Calculated properties

Formula & Space group & System & Method & Remark & Result \\
\hline
TiMo$_{2}$AlC$_{2}$ & #194 & - & hybrid DFT (HSE06) & - & near-Fermi-level density of states (DOS, window half-width ≈ 0.4 eV) 0.347 states/eV per atom; Hill shear modulus 131.9 GPa; Hill-averaged Young's modulus 335.5 GPa; second-order elastic constant C$_{11}$ 406.6 GPa; second-order elastic constant C$_{12}$ 205.4 GPa; second-order elastic constant C$_{13}$ 146.1 GPa \\
SnSi$_{2}$ & #53 & under uniaxial strain of +2% in the [010] direction & hybrid DFT (HSE06) & - & near-Fermi-level density of states (DOS, window half-width ≈ 0.4 eV) 0.088 states/eV per atom \\
C$_{2}$CuN$_{2}$Se$_{2}$ & #14 & in the C$_{2}$HgN$_{2}$Se$_{2}$ lattice & rVV10 & - & near-Fermi-level density of states (DOS, window half-width ≈ 0.4 eV) 0.441 states/eV per atom; spin polarisation in the vicinity of the Fermi level -5.89 %; maximum site-projected spin moment 0.115 Bohr magnetons \\
HfZn$_{3}$AlGa$_{2}$ & #12 & C2/m ordering, 33% unlike pairs & DFT (PBEsol) & - & near-Fermi-level density of states (DOS, window half-width ≈ 0.4 eV) 0.290 states/eV per atom; relative energy taking the C2/m atomic ordering with 67% unlike-species pairs as zero 3.259 meV per atom \\
TaNb$_{2}$MoW$_{12}$ & #69 & - & optB86b-vdW & - & near-Fermi-level density of states (DOS, window half-width ≈ 0.4 eV) 0.439 states/eV per atom \\
WTi2IrO8 & Cmm2 & at 10 GPa & DFT (PBEsol) & - & near-Fermi-level density of states (DOS, window half-width ≈ 0.4 eV) 0.188 states/eV per atom \\
FePt2B & Pnma & on the lattice of FeCo2B & DFT (PBEsol) & - & near-Fermi-level density of states (DOS, window half-width ≈ 0.4 eV) 0.728 states/eV per atom; spin polarisation in the vicinity of the Fermi level -16.36 %; maximum site-projected spin moment 1.213 Bohr magnetons \\
Co$_{2}$Mn$_{2}$Y & I4/mmm & - & vdW-DF2 & doubtful & near-Fermi-level density of states (DOS, window half-width ≈ 0.4 eV) 0.980 states/eV per atom; maximum site-projected spin moment 2.850 Bohr magnetons \\
ordered NbWS$_{3.5}$Te$_{0.5}$ & #156 & - & OFR2 & - & near-Fermi-level density of states (DOS, window half-width ≈ 0.4 eV) 0.441 states/eV per atom \\
CaRuCuSi2 & F222 & I-4m2 order & vdW-DF2 & - & near-Fermi-level density of states (DOS, window half-width ≈ 0.4 eV) 0.554 states/eV per atom \\
V$_{3}$Nb$_{3}$Ge$_{2}$Si & #189 & spin-polarized, FM & DFT (PBEsol) & - & near-Fermi-level density of states (DOS, window half-width ≈ 0.4 eV) 0.819 states/eV per atom; spin polarisation in the vicinity of the Fermi level -11.14 %; maximum site-projected spin moment 0.776 Bohr magnetons \\
Ti$_{2}$NbVO$_{8}$ & #10 & - & rMS-RPBEl & - & near-Fermi-level density of states (DOS, window half-width ≈ 0.4 eV) 0.214 states/eV per atom; spin polarisation in the vicinity of the Fermi level 68.30 %; maximum site-projected spin moment 1.649 Bohr magnetons \\
TiIrSi & #62 & under 15 GPa & rSCAN & - & near-Fermi-level density of states (DOS, window half-width ≈ 0.4 eV) 0.569 states/eV per atom \\
W2TiMoTe8 & P3m1 & - & DFT (r2SCAN) & - & near-Fermi-level density of states (DOS, window half-width ≈ 0.4 eV) 0.237 states/eV per atom \\
Sn$_{3}$V$_{3}$C$_{4}$Ge$_{2}$ & #25 & - & BEEF-vdW & - & near-Fermi-level density of states (DOS, window half-width ≈ 0.4 eV) 0.702 states/eV per atom \\
SrFeN$_{2}$ & #64 & - & r2SCAN+rVV10 & - & near-Fermi-level density of states (DOS, window half-width ≈ 0.4 eV) 0.612 states/eV per atom \\
Ti$_{8}$Co$_{7}$Ir & #139 & under 8 GPa & hybrid DFT (HSE06) & - & near-Fermi-level density of states (DOS, window half-width ≈ 0.4 eV) 0.396 states/eV per atom; spin polarisation in the vicinity of the Fermi level 60.23 %; maximum site-projected spin moment 1.729 Bohr magnetons \\
GePbC$_{2}$ & #156 & - & rev-vdW-DF2 & - & near-Fermi-level density of states (DOS, window half-width ≈ 0.4 eV) 0.131 states/eV per atom \\
NiSb$_{4}$Te$_{7}$ & #164 & under 6 GPa & WC & doubtful: the average over energy may be far from the value at the Fermi level itself, and can even change the other way & near-Fermi-level density of states (DOS, window half-width ≈ 0.4 eV) 0.452 states/eV per atom \\
RhIn$_{2}$ & #140 & - & DFT (PBEsol) & - & near-Fermi-level density of states (DOS, window half-width ≈ 0.4 eV) 0.494 states/eV per atom; Hill shear modulus 40.54 GPa; Hill-averaged Young's modulus 106.5 GPa; second-order elastic constant C$_{11}$ 136.4 GPa; second-order elastic constant C$_{12}$ 98.35 GPa; second-order elastic constant C$_{13}$ 57.79 GPa \\
CoCu4Al7 & Cmm2 & at 4 GPa & DFT (r2SCAN) & - & near-Fermi-level density of states (DOS, window half-width ≈ 0.4 eV) 0.362 states/eV per atom \\
CrHfCN & #119 & - & AM05 & - & near-Fermi-level density of states (DOS, window half-width ≈ 0.4 eV) 0.474 states/eV per atom; spin polarisation in the vicinity of the Fermi level 43.94 %; maximum site-projected spin moment 2.575 Bohr magnetons \\
cubic perovskite PbMoO$_{3}$ & #221 & - & DFT (PBEsol) & - & near-Fermi-level density of states (DOS, window half-width ≈ 0.4 eV) 0.421 states/eV per atom \\
LaCoSn$_{4}$ & #63 & - & SG4 & - & near-Fermi-level density of states (DOS, window half-width ≈ 0.4 eV) 0.596 states/eV per atom \\